First-principles data

Formula  Symmetry  Case  Theory  Remark  Result  experimental value
lithium niobate-type zinc metagermanate  -  -1.6% (112̄0) biaxial strain  HSE06+BSE  -  reflectivity at 589 nm 12.01 %; real part of the complex refractive index at 589 nm 2.061  -
ZnSrF₄  I4₁/a  -  HLE17  -  theoretical VBM–CBM gap 7.4 eV  -
TaSn₂MnO₈  Immm  -  HSE06  doubtful: it includes the strain energy of another functional's geometry  heat of formation -2.1 eV per atom  -
niobium metal (Nb)  Im3̄m  -2% [001] uniaxial strain  ADP (force field)  -  E_strain 3.559 meV per atom; uniaxial stress (tension positive) -3.053 GPa  -
ZnSiBiSb  I2₁2₁2₁  -  MACE-MPA-0 (machine-learned potential)  -  bulk modulus B 47 GPa  -
AlGaSb₂  P4̄m2  P4̄m2 configuration, 22% heteroatomic pairs  PBEsol  -  atomic volume 29 Å^3/atom  -
V₂La₅O₁₂  C2/m  AFM stacking of FM (110) layers  PBEsol  -  total magnetic moment per atom 0.1 μB/atom  -
Ti4GaSn  P-6m2  +1% biaxial strain in the (0001) plane, other dimensions held  AM05  -  D(E) averaged from about 0.2 eV below to about 0.2 eV above E_F 1.084 states/eV per atom  -
rock-salt tin monophosphide  -  -  PBEsol  -  mass density 5.928 g/cm3; nearest-neighbor distance averaged over all atoms 2.757 angstrom; unit cell dimension a 5.515 angstrom; average distance from the Sn site to its 6 nearest neighbors 2.757 angstrom  density = 5.86 g/cm³ (NaCl type, high-pressure phase quenched to ambient, powder X-ray diffraction), a = 5.536 Å (NaCl type)
BSiPN₄  R3  -  PBEsol  -  harmonic average of the effective mass of holes over crystal directions 1.144 m₀  -
WSnSSe3  Cm  -  rev-vdW-DF2  -  atomic volume 24 Å^3/atom  -
Al₄CuMn₃  Pmmm  +2.4% (001) biaxial strain  PBEsol  -  D(E) averaged from about 0.2 eV below to about 0.2 eV above E_F 0.881 states/eV per atom; spin polarization near the Fermi level -45.34 %; largest atomic spin magnetic moment 1.928 μ_B; E_strain 13.99 meV per atom; mean in-plane stress (negative in compression) 7.092 GPa  -
CuBaTeO₆  P312  -  MACE-MPA-0 (machine-learned potential)  -  G_VRH 31.35 GPa; Hill-averaged Young's modulus 83.13 GPa; C11 150.6 GPa; C12 69.91 GPa; C13 44.94 GPa; C33 111.5 GPa  -
CuCr5Se8  F-43m  -1.2% biaxial strain in the (001) plane  MACE-MPA-0 (machine-learned potential)  -  atomic volume 21 Å^3/atom  -
Ir4Zn3In3  P2/m  on the lattice of Ir4In3Pb3  r2SCAN  -  D(E) averaged from about 0.2 eV below to about 0.2 eV above E_F 0.472 states/eV per atom  -
NiLi8  I4/mmm  -  MACE-MPA-0 (machine-learned potential)  -  atomic volume 17 Å^3/atom  -
hexagonal InNi₃  -  P = 4 GPa  r2SCAN  -  relative volume change -2.220 %  -
FeMn₂Si  I4/mmm  -  PBEsol  doubtful  heat of formation -0.4 eV per atom  -
TaPb₂ScO₆  I4/m  P = 6 GPa  HSE06  -  atomic volume 13 Å^3/atom  -
Pt2AgAuGa4  Pm  +1% biaxial strain in the (010) plane  HISS+SOC  -  theoretical VBM–CBM gap 0.0 eV  -
Ru₄SiGe  Pmc2₁  -  MACE-MPA-0 (machine-learned potential)  -  G_VRH 98.90 GPa; Hill-averaged Young's modulus 266.8 GPa; Poisson's ratio (Voigt–Reuss–Hill average) 0.349; polycrystalline P-wave velocity 6.438 km/s; polycrystalline shear wave velocity 3.104 km/s; Debye temperature from elastic constants 435.0 K  -
C₁₀H₁₂N₂O₈S₂  P1̄  -2% (001) biaxial strain  rVV10  -  E_strain 0.488 meV per atom; mean in-plane stress (negative in compression) -0.418 GPa  -
Ta2Se3  P21/m  -0.75% biaxial strain in the (100) plane  HISS  -  atomic volume 20 Å^3/atom  -
NbTaN₂  P3̄m1  -  MACE-MPA-0 (machine-learned potential)  without LO-TO splitting  highest optical phonon frequency at Γ 514 cm^-1  -